First-principles data

tetragonal ZrPdSiTe in P4/nmm, no. 129 / the learned potential PET-MAD, at its own relaxed structure and not DFT's / relaxed volume (MLIP only): 19.26 Å^3/atom / MLIP formation energy of the MLIP-relaxed structure: -0.600 eV per atom / MLIP E_hull (MLIP-relaxed structure): 331 meV per atom
orthorhombic La4Sn9Ge in Amm2, no. 38 / a learned potential, which relaxed it where DFT didn't / relaxed volume (MLIP only): 26.94 Å^3/atom / MLIP formation energy of the MLIP-relaxed structure: -0.673 eV per atom / MLIP E_hull (MLIP-relaxed structure): 20 meV per atom
monoclinic AsTe2 in C2/m, no. 12 / the learned potential PET-MAD, at its own relaxed structure and not DFT's / relaxed volume (MLIP only): 29.96 Å^3/atom / MLIP formation energy of the MLIP-relaxed structure: 0.039 eV per atom / MLIP E_hull (MLIP-relaxed structure): 45 meV per atom
rhombohedral Hf2CS2 in R-3m, no. 166 / the learned potential PET-MAD, at its own relaxed structure and not DFT's / relaxed volume (MLIP only): 18.85 Å^3/atom / MLIP formation energy of the MLIP-relaxed structure: -1.443 eV per atom / MLIP E_hull (MLIP-relaxed structure): 77 meV per atom
tetragonal NaRh2Ga2Ge2 in P-4m2, no. 115 / a learned potential, which relaxed it where DFT didn't / relaxed volume (MLIP only): 19.17 Å^3/atom / MLIP formation energy of the MLIP-relaxed structure: -0.217 eV per atom / MLIP E_hull (MLIP-relaxed structure): 275 meV per atom
trigonal LuAcWO6 in P-31c, no. 163 / the learned potential PET-MAD, at its own relaxed structure and not DFT's / relaxed volume (MLIP only): 14.80 Å^3/atom / MLIP formation energy of the MLIP-relaxed structure: -3.240 eV per atom / MLIP E_hull (MLIP-relaxed structure): 39 meV per atom
monoclinic CuRhTeSe3 in P2_1, no. 4 / the learned potential PET-MAD, at its own relaxed structure and not DFT's / relaxed volume (MLIP only): 20.21 Å^3/atom / MLIP formation energy of the MLIP-relaxed structure: -0.306 eV per atom / MLIP E_hull (MLIP-relaxed structure): 37 meV per atom
cubic titanium trifluoride in I4_132, no. 214 / a learned potential, which relaxed it where DFT didn't / relaxed volume (MLIP only): 21.80 Å^3/atom / MLIP formation energy of the MLIP-relaxed structure: -3.417 eV per atom / MLIP E_hull (MLIP-relaxed structure): 156 meV per atom
Ba3Al2O6 in P-1 / the learned potential PET-MAD, at its own relaxed structure and not DFT's / relaxed volume (MLIP only): 18.01 Å^3/atom / MLIP formation energy of the MLIP-relaxed structure: -3.122 eV per atom / MLIP E_hull (MLIP-relaxed structure): 16 meV per atom
hexagonal NiAl2 in P6_422, no. 181 / a learned potential, which relaxed it where DFT didn't / relaxed volume (MLIP only): 13.39 Å^3/atom / MLIP formation energy of the MLIP-relaxed structure: -0.334 eV per atom / MLIP E_hull (MLIP-relaxed structure): 196 meV per atom
tetragonal BaPbFeO3Br in P4/nmm, no. 129 / a learned potential, which relaxed it where DFT didn't / relaxed volume (MLIP only): 17.29 Å^3/atom / MLIP formation energy of the MLIP-relaxed structure: -1.915 eV per atom / MLIP E_hull (MLIP-relaxed structure): 68 meV per atom
monoclinic Rb4CrP2I2 in C2/m, no. 12 / a learned potential, which relaxed it where DFT didn't / relaxed volume (MLIP only): 39.75 Å^3/atom / MLIP formation energy of the MLIP-relaxed structure: -0.926 eV per atom / MLIP E_hull (MLIP-relaxed structure): 70 meV per atom